cristobalite-type GeO2 (P41212), substitutional indium impurity at the germanium site, site fraction 1/8 by PET-OMat-S+D3(BJ) (machine-learned potential) → substitution energy E_sub 3.22 eV
ScIn2Al3N6 (Cm), substitutional mercury impurity at the aluminum site (site 2 of 3), site fraction 1/9 by SOGGA11 (remark: doubtful: it includes the strain energy of another functional's geometry) → substitution energy E_sub 6.92 eV
6H-SiC, substitutional oxygen impurity at the carbon site (site 3 of 3), site fraction 1/24 by HSE06 hybrid DFT (remark: doubtful: it includes the strain energy of another functional's geometry) → substitution energy E_sub -0.20 eV
Ti3Al (P63/mmc), Hg substituting for Al, 1 in 12 by AM05 (remark: doubtful: it includes the strain energy of another functional's geometry) → substitution energy E_sub 0.88 eV
D022 TaAl3 (I4/mmm), Zn substituting for Ta, 1 in 9 by AM05 (remark: doubtful: it includes the strain energy of another functional's geometry) → substitution energy E_sub 2.13 eV
BiB2O4F (P32), substitutional indium impurity at the boron site (next to 1 F and 3 O), site fraction 1/6 by SevenNet-l3i5+D3(BJ) (machine-learned potential) → substitution energy E_sub 3.53 eV
Ta2S3 (P6322), substitutional hafnium impurity at the tantalum site (site 1 of 3), site fraction 1/24 by PET-OMat-S (machine-learned potential) → substitution energy E_sub -0.92 eV
TiAu2 (I4/mmm), substitutional tantalum impurity at the titanium site, site fraction 1/9 by rMS-RPBEl (remark: doubtful: it includes the strain energy of another functional's geometry) → substitution energy E_sub 1.35 eV
ordered GaP0.625As0.375 (P3m1), substitutional germanium impurity at the gallium site (site 2 of 8), site fraction 1/24 by PET-OMat-S+D3(BJ) (machine-learned potential) → substitution energy E_sub 1.17 eV
Cu2ZnI4 (I-42m), substitutional cadmium impurity at the copper site, site fraction 1/10 by r2SCAN meta-GGA → substitution energy E_sub 0.75 eV
Sr2Pt4Zn3Ga (C222), substitutional manganese impurity at the platinum site (site 1 of 3), site fraction 1/12 by DFT (PBEsol) → substitution energy E_sub 1.93 eV
BaSi2-type SrGe2, substitutional barium impurity at the strontium site (9-fold site), site fraction 1/8 by PET-OMAD-S (machine-learned potential) → substitution energy E_sub 0.11 eV
WGe2 (I4/mmm), substitutional rhenium impurity at the tungsten site, site fraction 1/9 by mBEEF (remark: doubtful: it includes the strain energy of another functional's geometry) → substitution energy E_sub 0.18 eV
KInBr3 (P-3), substitutional silicon impurity at the indium site (site 2 of 2), site fraction 1/8 by r2SCAN meta-GGA → substitution energy E_sub 2.38 eV
CaRhGa3 (I4mm), substitutional lithium impurity at the gallium site (8-fold site), site fraction 1/15 by HSE06 hybrid DFT → substitution energy E_sub 0.59 eV
monoclinic GdNbO4, substitutional magnesium impurity at the niobium site, site fraction 1/4 by r2SCAN meta-GGA → substitution energy E_sub 8.53 eV